Formula & Space group & Case & Theory & Remark & Result & experimental value \\
\hline
monoclinic Sn$_2$Si & C2/c, monoclinic & - & r²SCAN & - & total magnetic moment per atom 0.00 μ_B/atom & - \\
cinnabar-type HgO & - & - & r²SCAN+rVV10 & - & ΔE$_f$ -0.45 eV/atom & formation enthalpy -89.54 kJ/mol (red hexagonal) \\
Ni2In-type SrF$_2$(10$\bar{1}$0) & - & - & r²SCAN & perhaps lowered by a distortion & E$_{surf}$ 0.39 J/m^2 & SrF2 (fluorite, Fm-3m): surface energy 0.42 J/m² (controlled cleavage) \\
monoclinic Li$_6$O$_2$(O$_2$) & C2/m, monoclinic & - & r²SCAN & - & calculated minimum direct band gap 4.05 eV & - \\
triclinic SrAlSi$_5$O$_2$N$_7$ & P1, triclinic & - & r²SCAN+rVV10 & - & total magnetic moment per atom 0.00 μ_B/atom & - \\
monoclinic YGaMoO$_6$ & P2$_1$, monoclinic & - & r²SCAN & - & calculated minimum direct band gap 3.93 eV & - \\
Te15O32F24 & P1 & - & HSE & - & volume per atom 14.9 A^3/atom & - \\
orthorhombic HfFeSi$_3$ & C222$_1$, orthorhombic & compare: mixture & BEEF-vdW & - & E$_f$ (BEEF-vdW) -0.531 eV/atom; BEEF-vdW ensemble standard deviation of the formation energy 0.205 eV/atom; spread of ΔE = E − E(competing-phase mixture) 26 meV atom⁻¹; ensemble probability of stability against decomposition into its competing phases 43 % & - \\
chalcopyrite ZnGeAs$_2$(110) & I$\bar{4}$2d, tetragonal & - & r²SCAN & - & ionisation energy 5.18 eV & - \\
Zr6MnRu3Al2O2 & P4mm & - & r²SCAN & - & volume per atom 15.7 A^3/atom & - \\
tetragonal La$_2$Y$_2$Te$_7$ & P$\bar{4}$m2, tetragonal & nonmagnetic calculation & r²SCAN+rVV10 & - & volume per atom 31.9 A^3/atom & - \\
Mg3MoN4 & P63mc & - & r²SCAN & - & density 3.66 g cm⁻³; decomposition energy ΔE$_d$ (compound minus competing phases) 8 meV atom⁻¹; cohesive energy 4.73 eV/atom & - \\
hexagonal BaBe$_3$O$_4$ & P$\bar{6}$2c, hexagonal & - & r²SCAN & - & shear modulus μ 82 GPa; Young's modulus 207 GPa & - \\
Mg3HfO5 & Pc & - & r²SCAN & - & density 5.87 g cm⁻³; decomposition energy ΔE$_d$ (compound minus competing phases) 34 meV atom⁻¹; cohesive energy 6.07 eV/atom & - \\
Fe3AlIr2O9 & P63/mcm & - & r²SCAN & - & ΔE$_f$ -1.50 eV/atom & - \\
orthorhombic VCu$_2$Zn & Pmma, orthorhombic & - & r²SCAN & - & volume per atom 12.8 A^3/atom & - \\